Formula & Symmetry & System & Theory & Remark & Result \\
\hline
Heusler InCu$_2$Mn & - & substitutional Mg on the Mn site, 1 in 8 & PBEsol & doubtful & net spin moment of the cell 25.25 μB \\
Zn$_3$HgCd$_2$Se$_6$ & P3m1, #156 & neutral interstitial H atom, 36-atom cell & RS-DDH & doubtful & net spin moment of the cell 0.500 μB; largest spin moment on one atom 0.089 μB \\
CuBS$_2$ & I$\bar{4}$2d, #122 & substitutional Ni on the B site, 1 in 10 & r²SCAN & - & net spin moment of the cell 2.98 μB; largest spin moment on one atom 1.263 μB \\
Sc$_2$S$_2$BrI & Pmm2, #25 & substitutional Te on the Br site, 1 in 4 & MS1 & - & net spin moment of the cell 0.999 μB; largest spin moment on one atom 0.429 μB \\
AlMn & Pm$\bar{3}$m, #221 & substitutional Mg on the Mn site, 1 in 16 & PBEsol & doubtful & net spin moment of the cell 26.75 μB \\
Al$_2$In$_2$NP$_3$ & P3m1, #156 & neutral N vacancy, 32-atom cell & r²SCAN & doubtful: the moment doesn't fit the electron count, so bands are partly filled on this k-mesh & net spin moment of the cell 0.778 μB; largest spin moment on one atom 0.034 μB \\
Ta$_2$In$_2$CO$_7$ & P1, #1 & middle pair & PBEsol & doubtful: the cell isn't fully relaxed & net spin moment of the cell 2 μB; largest spin moment on one atom 0.863 μB; interaction energy of the pair (negative for attraction) -0.182 eV \\
Mo$_2$S$_3$Se & R3m, #160 & substitutional P on the Se site (site 1 of 2), 1 in 6 & r²SCAN & doubtful & net spin moment of the cell 0.000 μB; largest spin moment on one atom 0.000 μB \\